Calculated properties

According to mBEEF, a neutral vacancy on the silver sublattice in BaAgO2 in P4/mmm, tetragonal (32-atom cell, from the pure elements) (remark: doubtful: it includes the strain energy of another functional's geometry) has a defect formation enthalpy ΔHf of 0.49 eV.
According to HISS, the (101) surface of Ti2Ge in I4/mcm, tetragonal (15.6 Å film) has a mean density of states in a window of roughly ±0.2 eV centred on EF of 0.352 states/eV per atom.
Measurements on TiO2 (rutile, P42/mnm) find a mean surface energy of 2.2 J/m² (calorimetry). According to vdW-DF3-opt1, the (110) surface of TiO2-II in Pbcn, orthorhombic (10.5 Å film) (remark: doubtful: it includes the strain energy of another functional's geometry) has a surface energy per unit area of 1.27 J m⁻².
At the PBEsol level, a cadmium-on-gallium substitution (site 4 of 4) in Ga7N2P5 in I-4m2, tetragonal (14.3% Cd) (remark: doubtful) shows a total magnetization of the cell of 0.213 μB and a highest spin magnetic moment among all atomic sites of 0.080 μB.
According to PET-OMat-S (machine-learned potential), Hf2TaNi in P4/mmm, tetragonal has a cell volume per atom of 18.1 Å³ per atom.
At the LDA level, a neutral calcium-on-antimony antisite defect in CaSb in P6_3/mmc, hexagonal (32-atom cell, Sb-rich) (remark: doubtful: it includes the strain energy of another functional's geometry) shows a defect formation enthalpy ΔHf of 2.30 eV.
According to rVV10, a two-dimensional (2D) nanosheet of ZrTi2Se6 in C2/m, monoclinic (2 layers) has a mean density of states in a window of roughly ±0.2 eV centred on EF of 0.240 states/eV per atom.
According to HISS+SOC, the (101) surface of Cs2TeCl4I2 in I4/mmm (6.3 Å film) has a calculated smallest direct gap of 2.994 eV.